DFT results

Calculations on Ba$_{3}$SnHf$_{2}$O$_{9}$ [P4/mmm, #123] (at p = 1.5 GPa) with DFT (r2SCAN) yield a theoretical band gap of 3.48 eV. Calculations on Hf$_{3}$B$_{2}$N [P$\bar{3}$m1, #164] (-2.4% [0001] uniaxial strain) with r2SCAN+SOC yield a theoretical band gap of 0.00 eV.